First-principles data

Pd2Al3 intermetallic in P-3m1, N substituting for Pd in an off-center position / RPBE (remark: not checked against measurements; a lower pair with a displaced host atom isn't counted) / E_f − E_f,min for N sites, Pd-rich limit bounded by zero native defect formation energy 0.31 eV